DFT results

Crystal, Method, Bond dissociation enthalpy at 298 K [kJ/mol]
gas-phase reaction Si(nBu)(NMe2)3 → Si(NMe2)3 + nBu, ωB97M(2)//PBE0-D3(BJ), 379.7